At the HSE06 level, the Mg-Ti pair (Mg(Al)–Ti(Al)) in wurtzite aluminum nitride (P6₃mc) (charge +1, spin 1/2, about Cs symmetry, nucleus: Ti with 4 N at 1.88 to 1.93 Å, part of the defect, 4.99 Å from the atom with the most spin) shows a Voronoi atomic spin population ρ of 0.001 electrons and a d-orbital spin population in the atom's PAW sphere of 0.001 electrons.

At the PBEsol on HSE06 geometries level, C on O's site next to Si on Hf's site in HfZrO4 (Pc) (polar orthorhombic phase, Hf and Zr in alternate (001) planes, charge +1, spin 1/2, on the O site with 2 Hf and 1 Zr at a mean 2.11 Å, about C1 symmetry, nucleus: Hf with 7 O at 2.09 to 2.24 Å, 3.11 Å from the atom with the most spin) shows a Voronoi atomic spin population ρ of 0.010 electrons.

According to HSE06, the Zn-Ni pair (Zn(Si)–Niᵢ) in silicon-I (charge 0, spin 1, about C3v symmetry, nucleus: Si with 4 Si at 2.34 to 2.36 Å, 4.92 Å from the atom with the most spin, mean of 3 alike) (remark: the ground state is unsure) has a Voronoi atomic spin population ρ of 0.020 electrons, an integrated s spin density inside the atomic PAW sphere of 0.002 electrons and a local p-channel spin population (PAW-sphere projection) of 0.010 electrons.

At the DD-PBE0 on HSE06 geometries level, Hf substituting for Ga in zinc-blende gallium phosphide (F4̄3m) (charge -1, spin 1, about C3v symmetry, nucleus: Ga with 4 P at 2.34 to 2.37 Å, 3.88 Å from the atom with the most spin, mean of 3 alike) shows a Voronoi atomic spin population ρ of 0.021 electrons.

At the DD-PBE0 on HSE06 geometries level, W substituting for Si in zinc-blende GeSi (an ordered alloy, charge 0, spin 1, about Td symmetry, nucleus: Si with 4 Ge at 2.40 Å, 3.95 Å from the atom with the most spin, mean of 12 alike) shows a Voronoi atomic spin population ρ of 0.018 electrons.

According to r2SCAN on HSE06 geometries, a complex of P substituting for C and vanadium substituting for Si in 4H-silicon carbide (4H polytype, charge 0, spin 1, on the quasi-cubic site of C and the quasi-cubic site of Si, about C3v symmetry, nucleus: Si with 4 C at 1.84 to 1.90 Å, 3.17 Å from the atom with the most spin, mean of 6 alike) has a Voronoi atomic spin population ρ of 0.007 electrons.

According to r2SCAN on HSE06 geometries, the C-Zr pair (C(O)–Zr(Hf)) in monoclinic hafnium oxide (P2₁/c) (charge +3, spin 1/2, on the O site with 3 Hf at a mean 2.08 Å, about C1 symmetry, nucleus: C with 2 O at 1.38 to 1.40 Å, 2 Hf at 2.31 to 2.45 Å and 1 Zr at 2.63 Å, part of the defect and with the most spin) has a Voronoi atomic spin population ρ of 0.542 electrons.

At the r2SCAN on HSE06 geometries level, Cr substituting for Ga in α-gallium nitride (charge -1, spin 2, about C3v symmetry, nucleus: Cr with 4 N at 2.02 to 2.10 Å, part of the defect and with the most spin) shows a Voronoi atomic spin population ρ of 3.539 electrons.

At the DD-PBE0 on HSE06 geometries level, the O-Si pair (O(As)–Si(Ga)) in ZB gallium arsenide (charge +1, spin 1/2, about C1 symmetry, nucleus: Si with 1 O at 1.62 Å and 3 As at 2.38 to 2.48 Å, part of the defect, 3.96 Å from the atom with the most spin) (remark: this charge is never the stable one) shows a Voronoi atomic spin population ρ of 0.013 electrons.

According to HSE06, the Ti-vacancy pair (Ti(Zr)–V(O)) in monoclinic zirconia (P2₁/c) (charge +1, spin 1/2, on the O site with 3 Zr at a mean 2.09 Å, about C1 symmetry, nucleus: Zr with 6 O at 2.00 to 2.25 Å, 3.59 Å from the atom with the most spin) has a Voronoi atomic spin population ρ of 0.017 electrons, an integrated s spin density inside the atomic PAW sphere of 0.001 electrons and a d-orbital spin population in the atom's PAW sphere of 0.009 electrons.

According to HSE06, Hf on Al's site next to N on O's site in θ-Al2O3 (C2/m) (charge -1, spin 1/2, on the Al site with 6 O at a mean 1.93 Å and the O site with 4 Al at a mean 1.93 Å, about Cs symmetry, nucleus: Hf with 1 N at 2.02 Å and 5 O at 2.04 to 2.29 Å, part of the defect and with the most spin) has a Voronoi atomic spin population ρ of 0.367 electrons, an integrated s spin density inside the atomic PAW sphere of 0.007 electrons, a local p-channel spin population (PAW-sphere projection) of 0.006 electrons and a d-orbital spin population in the atom's PAW sphere of 0.271 electrons.

According to r2SCAN on HSE06 geometries, Mo on a lattice site in cubic diamond (carbon) (charge 0, spin 1, about Td symmetry, nucleus: C with 4 C at 1.50 to 1.56 Å, 2.59 Å from the atom with the most spin, mean of 12 alike) has a Voronoi atomic spin population ρ of 0.026 electrons.

At the HSE06 level, Hg on a lattice site in diamond-cubic germanium (at the measured lattice, charge 0, spin 1, about C3v symmetry, nucleus: Ge with 4 Ge at 2.44 to 2.46 Å, 4.01 Å from the atom with the most spin, mean of 6 alike) (remark: the ground state is unsure; probably depends on the cell's size; sensitive to the k-mesh) shows a Voronoi atomic spin population ρ of 0.037 electrons, an integrated s spin density inside the atomic PAW sphere of 0.001 electrons, a local p-channel spin population (PAW-sphere projection) of 0.020 electrons and a d-orbital spin population in the atom's PAW sphere of 0.003 electrons.

According to r2SCAN on HSE06 geometries, Zn on Y's site in cubic Y2O3 (Ia-3) (charge 0, spin 1/2, on the Y site with 6 O at a mean 2.28 Å, about C1 symmetry, nucleus: Y with 6 O at 2.23 to 2.37 Å, 2.37 Å from the atom with the most spin) (remark: a lower, rearranged state exists) has a Voronoi atomic spin population ρ of -0.007 electrons.

At the r2SCAN on HSE06 geometries level, the La-H pair (La(Hf)–Hᵢ) in hafnium silicate (I4₁/amd) (charge +1, spin 1/2, about C1 symmetry, nucleus: La with 8 O at 2.24 to 2.50 Å and 1 H at 2.64 Å, part of the defect, 4.79 Å from the atom with the most spin) (remark: the defect's images may have set the spin's place) shows a Voronoi atomic spin population ρ of 0.006 electrons.

According to DD-PBE0 on HSE06 geometries, Ru substituting for Ti in rutile (titanium dioxide) (charge +1, spin 3/2, about D2h symmetry, nucleus: Ru with 6 O at 1.92 to 1.96 Å, part of the defect and with the most spin) has a Voronoi atomic spin population ρ of 1.980 electrons.

At the DD-PBE0 on HSE06 geometries level, Hf substituting for Ge in α-quartz germanium dioxide (charge +1, spin 1/2, about C1 symmetry, nucleus: Hf with 4 O at 1.90 to 2.11 Å, part of the defect, 2.11 Å from the atom with the most spin) shows a Voronoi atomic spin population ρ of -0.017 electrons.

At the DD-PBE0 on HSE06 geometries level, Al on La's site next to Zr on La's site in hexagonal La2O3 (P-3m1) (charge 0, spin 1/2, about Cs symmetry, nucleus: La with 7 O at 2.37 to 2.78 Å, 6.43 Å from the atom with the most spin, mean of 2 alike) (remark: this charge is never the stable one) shows a Voronoi atomic spin population ρ of 0.001 electrons.

At the r2SCAN on HSE06 geometries level, Ag substituting for Si in β-silicon nitride (P6₃/m) (charge +1, spin 2, about Cs symmetry, nucleus: Si with 4 N at 1.69 to 1.74 Å, 3.6 Å from the atom with the most spin, mean of 2 alike) (remark: the ground state is unsure) shows a Voronoi atomic spin population ρ of 0.006 electrons.